Simulation summary

Task: estimate the HISS result for Si-site Re in alpha-quartz silicon dioxide (space group P3$_{2}$21, trigonal) (total spin moment of 4 μB in the -1 charge state and 3 μB in the -2 charge state, with a metastable structure in the -1 charge state).
Answer: total mass-weighted distortion ΔQ (-1/-2) 11.55 amu^½ Å and maximum atomic displacement between charge states -1 and -2 1.50 angstrom

Task: estimate the r2SCAN result for an O atom (bonded to 3 In; 3.15 Å from the defect) at an O vacancy (charge 0; the missing O was bonded to 2 In and 1 Ga; nearest metals Ga at 1.1 Å, In at 2.0 Å, In at 3.0 Å, Zn at 3.2 Å and In at 3.6 Å) in melt-quenched amorphous InGaZnO$_{4}$ (quench rate 270 K/ps) (remark: such values missed their lab check; a learned potential made the glass; includes a lasting rearrangement of the glass).
Answer: nuclear quadrupole coupling constant C_Q of ¹⁷O 5.87 MHz and asymmetry parameter η of the electric field gradient tensor 0.63